{"formula": "Tl2SrO4", "sg": "Pnma", "xc": "r2SCAN", "single-axis rms displacement u_rms (Tl, 0 K) [Å]": 0.031, "single-axis rms displacement u_rms (Sr, 0 K) [Å]": 0.040, "single-axis rms displacement u_rms (O, 0 K) [Å]": 0.061}